Q: What does HSE06 give for an interstitial C atom (C_i) in monoclinic HfO2 (M_tot = 1 μ_B at q = -3, M_tot = 0 μ_B at q = -4, metastable state at q = -3) (remark: one charge is never the lowest (negative U); the same atoms are lower as another defect; the host also self-traps holes; from an extrapolated curve; such barriers missed their lab check, and real ones can be far lower)?
A: The ΔEb for hole capture, q = -4 (classical, from potential energy curves along the configuration coordinate) is 2.41 eV.

Task: estimate the HISS result for Zn on a lattice site (Zn_Si) in Si (total spin moment of 1 μB in the -1 charge state and 0 μB in the -2 charge state) (remark: this level is far from its measurements; from an extrapolated curve; such barriers missed their lab check, and real ones can be far lower).
Answer: ΔEb for hole capture, q = -2 (classical, from potential energy curves along the configuration coordinate) 0.99 eV

Q: What does DD-r²SCAN give for the vacancy–Mn complex (Vac_Ga–Mn_Ga) in GaN (total spin moment of 2 μB in the -1 charge state and 3 μB in the -2 charge state) (remark: the spin is unsure; may be a broken-symmetry spin state; from an extrapolated curve; such barriers missed their lab check, and real ones can be far lower)?
A: The classical electron capture barrier at charge -1 from the configuration coordinate diagram is 0.32 eV and the ΔEb for hole capture, q = -2 (classical, from potential energy curves along the configuration coordinate) is 1.29 eV.

Q: What does r²SCAN give for a Zn antisite on the Ga site (Zn_Ga) in InGaZnO4 (P2/m, #10) (no cation disorder, net spin moment 2 μB in charge state +1 and 1 μB in charge state 0, charge state +1 being a metastable configuration) (remark: one charge would lose its carrier to a band; depends on the cell's size; such barriers missed their lab check, and real ones can be far lower)?
A: The ΔEb for hole capture, q = 0 (classical, from potential energy curves along the configuration coordinate) is 0.14 eV.

Task: estimate the HSE06 result for interstitial Cu in α-quartz SiO2 (P3221) (net spin 1 μB at charge +2 and 0 μB at charge +1, in a metastable form at charge +1) (remark: such barriers missed their lab check, and real ones can be far lower).
Answer: ΔEb for hole capture, q = +1 (classical, from potential energy curves along the configuration coordinate) 0.01 eV and Eb (Marcus), hole capture, q = +1 0.01 eV

Q: What does DD-r²SCAN give for a Pt dopant on a Si site (Pt_Si) in β-Si3N4 (total spin moment of 1 μB in the -1 charge state and 0 μB in the -2 charge state) (remark: the spin is unsure; a lower electronic state was found; from an extrapolated curve; such barriers missed their lab check, and real ones can be far lower)?
A: The ΔEb for hole capture, q = -2 (classical, from potential energy curves along the configuration coordinate) is 2.10 eV.

Task: estimate the HISS result for Pd on Si's site in 4H-SiC (P63mc) (on the hexagonal site of Si, net spin 1 μB at charge +1 and 2 μB at charge 0) (remark: from an extrapolated curve; such barriers missed their lab check, and real ones can be far lower).
Answer: ΔEb for hole capture, q = 0 (classical, from potential energy curves along the configuration coordinate) 0.54 eV